[r2SCAN-L] IrAl2 (space group Fm-3m), -1% uniaxial strain along [111]: calculated bandgap energy = 0.00 eV
[DFT-r2SCAN] ScWN3 (space group R3c): volumetric mass density = 7.733 g/cm3, average nearest-neighbor distance ⟨dNN⟩ = 1.940 Å, lattice constant a = 5.330 Å, c-axis length = 14.18 Å, mean bond length between the Sc site and its 6 nearest neighbours = 2.233 Å
[DFT-HSE06] monoclinic Co2Ca2N3 (space group C2/m), at 20 GPa (remark: doubtful: a missing or small moment may come from starting with too little spin, or none): net magnetization = 0.00 μB per atom
[HSE06+D3] beta-O, at 1.5 GPa (remark: doubtful: the pseudopotential, basis or grid may have caused an error): calculated bandgap energy = 3.84 eV
[DFT-HSE06] Hf2Ni4ZnAl (space group P-3m1): lowest ω_opt(Γ) (< 0 if imaginary) = 89.72 1/cm
[DFT-PBEsol] tetragonal PdTi5 (space group P4/mmm), uniaxial strain ∥ [001]: +1.6%: mean atomic volume = 16.1 Å3/atom
[MACE-MPA-0 (machine-learned potential)] monoclinic Sn2AuNi3Sb (space group Cm), +2% (001) biaxial strain: mean atomic volume = 18.1 Å3/atom
[DFT-PBEsol] Na2BrI (space group R-3m), P2/m order with 50% unlike pairs: configurational energy (R-3m ordering taken as zero) = -0.002 meV atom⁻¹
[SCAN+rVV10] monoclinic PtNi3Co4 (space group P2/m): DOS within ~0.2 eV of EF = 0.805 states/eV per atom, spin polarisation near the Fermi level = -62.70 %, largest atomic spin magnetic moment = 1.981 μ_B
[r2SCAN+rVV10] monoclinic VOI (space group P2/c): net magnetization = 0.00 μB per atom
[DFT-HSE06] AuNi8CuSn2 (space group P3m1) (remark: doubtful: it includes the strain energy of another functional's geometry): formation enthalpy = 0.03 eV atom⁻¹
[RS-DDH] rhombohedral InTlF6 (space group R-3): calculated bandgap energy = 6.48 eV
[TM] monoclinic Sn2H2Cl4 (space group P21/c), at 1.5 GPa: hole effective mass (harmonic mean over directions) = 1.641 m_e
[vdW-DF-cx] trigonal MoTa2S2Se4 (space group P3m1): DOS within ~0.2 eV of EF = 0.550 states/eV per atom
[DFT-r2SCAN] cubic Al2Pd (space group Fm-3m): elastic tensor component C44 = 43.05 GPa, Poisson's ratio (Voigt–Reuss–Hill average) = 0.357, speed of sound (longitudinal, polycrystalline) = 5.771 km/s, S-wave velocity of the polycrystalline material = 2.723 km/s, Debye temperature from elastic constants = 354.0 K
[HISS] cubic PbCo2Fe (space group Fm-3m), at the lattice parameters of FeCo2Ga: DOS within ~0.2 eV of EF = 0.149 states/eV per atom, spin polarisation near the Fermi level = 32.69 %, largest atomic spin magnetic moment = 3.359 μ_B
[HSE03] CuCl2, ultrathin sheet: calculated bandgap energy = 2.19 eV
[r2SCAN+rVV10] C10H10Cl2N2Pd (space group C2/m): calculated minimum direct energy gap = 2.633 eV
[PBEsol+DMFT] rhombohedral Co7Mo3W2Nb (space group R3m), -2.4% (0001) biaxial strain: largest long-lived d-shell local moment in the paramagnetic state = 0.396 μ_B, highest instantaneous on-site magnetic moment of the d electrons = 1.782 μ_B, quasiparticle mass enhancement = 1.372
[DFT-r2SCAN] hexagonal PdZrSi (space group P-62m): volumetric mass density = 7.577 g/cm3, average nearest-neighbor distance ⟨dNN⟩ = 2.601 Å, lattice constant a = 6.642 Å, c-axis length = 3.884 Å, smallest separation between any palladium atom and another atom = 2.519 Å
[HISS] rhombohedral Fe7Nb6 (space group R-3m), at 2 GPa: DOS within ~0.4 eV of EF = 0.542 states/eV per atom, spin polarisation near the Fermi level = 33.27 %, largest atomic spin magnetic moment = 2.978 μ_B
[DFT (LDA)] tetragonal InSc2YN (space group P4/mmm), +3% (100) biaxial strain, out-of-plane dimension fixed: DOS within ~0.2 eV of EF = 0.529 states/eV per atom
[SevenNet-l3i5 (machine-learned potential)] tetragonal Ni2MoZrGe4 (space group P4mm) (remark: doubtful: it relaxed to a cell whose proportions differ from the given one's by over 8%): lowest ω_opt(Γ) (< 0 if imaginary) = 77.61 1/cm
[DFT-r2SCAN] tetragonal BiPd6Te2 (space group I4mm): volumetric mass density = 10.33 g/cm3, average nearest-neighbor distance ⟨dNN⟩ = 2.705 Å, lattice constant a = 4.158 Å, c-axis length = 20.51 Å, mean bond length between the Bi site and its 12 nearest neighbours = 2.910 Å
[DFT-HSE06] dolomite-type CdMgC2O6, uniaxial strain ∥ [11-20]: -4.5% (remark: doubtful): average electron effective mass = 0.97 m_e
[SevenNet-l3i5 (machine-learned potential)] orthorhombic Ni3Pd3Co2 (space group Pmmm): mean atomic volume = 12.8 Å3/atom
[r2SCAN+rVV10] monoclinic Re2Nb2S7Te (space group Pm), uniaxial strain ∥ [010]: +1.5%: hole effective mass (harmonic mean over directions) = 1.036 m_e
[rVV10] orthorhombic CrBr2 (space group Cmc21) (remark: not the ground state): mean atomic volume = 27.1 Å3/atom
[PET-OMat-S (machine-learned potential)] rhombohedral RhCdCl6 (space group R-3): formation enthalpy = -0.83 eV atom⁻¹
[DFT-PBEsol] monoclinic AlGa2ScN4 (space group Pm) (remark: doubtful): hole effective mass (harmonic mean over directions) = 0.629 m_e
[WC] hexagonal MnSe (space group P63/mmc) (remark: not the ground state): net magnetization = 1.92 μB per atom
[DD-r2SCANH] monoclinic C2H8N6NiS2 (space group P21/c): calculated bandgap energy = 4.93 eV